Computed values

LDA+U run on geikielite (magnesium titanate) in R-3, (11-20) surface plane, 10.1 Å thick film finished: conduction band minimum below the vacuum level = 3.8 eV
GGA-PBEsol run on BrILiTl in R3m finished: unit cell dimension a = 4.252 Å, c-axis lattice parameter = 22.75 Å, ρ_calc = 5.847 g/cm^3, ⟨dNN⟩ = 2.973 Å, average distance between Tl and its 6 nearest neighbours = 3.336 Å
r2SCAN meta-GGA run on MoO6W in Pmn21, two-dimensional (2D) nanosheet, 1-layer (remark: doubtful: it includes the strain energy of another functional's geometry) finished: formation energy from the elements = -2.1 eV per atom
r2SCAN meta-GGA run on AlAs6Ga5 in Cm, (010) surface plane, 6.1 Å thick film (remark: doubtful: it includes the strain energy of another functional's geometry) finished: surface energy σ = 0.8 J/m2
DFT-LDA run on Al4SSeTe2, arsenic atom occupying a sulfur lattice site (As_S) in a sheet, substituted fraction x = 1/4 (remark: doubtful: it includes the strain energy of another functional's geometry) finished: substitution energy = 2.0 eV
GGA-PBEsol run on thortveitite (scandium disilicate) in C2/m, (110) surface plane, 5.1 Å thick film finished: ionization energy = 7.0 eV
GGA-PBEsol run on hexagonal La2O3 in P-3m1, P substituting for O (4-fold site), 16.7% P (remark: doubtful: the moment doesn't fit the electron count, so bands are partly filled on this k-mesh) finished: net spin magnetic moment per cell = 0.740 Bohr magnetons, maximum local spin moment = 0.462 Bohr magnetons
GGA-PBEsol run on B2Nb3 in P4/mbm, (100) surface plane, 12.3 Å thick film finished: surface energy σ = 3.5 J/m2